DFT results

formula; symmetry; theory; remark; result; measured
cubic Fe4Rh3Pd; Im-3m; r2SCAN; -; cell volume per atom 14 Å³/atom; -
monoclinic BaPH; P2_1/m; r2SCAN+rVV10; -; "D_calc 3.82 g/cm3; E_hull (compound itself excluded from the hull) -64 meV/atom; E_coh 3.63 eV atom⁻¹"; -
triclinic CoFeF6; P-1; r2SCAN+U fit to orders; -; "magnon bandwidth W from a fit to the energies of magnetic configurations 101 meV; θ_CW (fit to energies of magnetic configurations) -745 K; spin-wave speed c from a spin model fitted to the energies of magnetic orderings 27.9 km s⁻¹; Néel temperature in the mean-field approximation from a fit to the energies of magnetic configurations 730 K"; -
monoclinic LuMg2TaN4; C2; r2SCAN; -; E_f -1.5 eV atom⁻¹; -
KFeS2; I-42d; r2SCAN linear response, Monte Carlo; -; AFM transition temperature T_N from linear-response J_ij 1017 K; KFeS2 (C2/c): Néel temperature 250 K (single crystal, neutron diffraction)
KPrTe4; P4/nbm; HSE06; 4f levels left out; calculated energy gap 0.8 eV; -
Li4GeO4; Pc; r2SCAN; -; total magnetic moment per atom 0.0 μB per atom; -
monoclinic Li4OsO6; C2/m; PBE; -; E_f -1.6 eV atom⁻¹; -
orthorhombic ZrTcS2Br2; Imm2; r2SCAN; -; E_f -1.2 eV atom⁻¹; -
EuNi3Cu2; P6/mmm; r2SCAN; -; "D_calc 8.92 g/cm3; E_hull (compound itself excluded from the hull) 15 meV/atom; E_coh 4.10 eV atom⁻¹; DOS at the Fermi level 1.08 per eV per atom"; -
hexagonal BaSr2Ag3P3; P-62m; HSE06; -; calculated minimum direct band gap 0.69 eV; -
orthorhombic Cr2OF5; Fdd2; r2SCAN+rVV10; -; "largest atomic magnetic moment 2.04 μB; volume magnetization μ_0M 0.58 T; energy by which FM order is favored over the best competing order 3 meV per magnetic atom"; -